DFT results

According to r2SCAN meta-GGA, orthorhombic CaTh2N2H4 [Imm2] has a mean atomic volume of 14.6 Å3/atom.
At the r2SCAN meta-GGA level, hexagonal CaLaO(BO3) [P-62m] shows a mean atomic volume of 13.6 Å3/atom.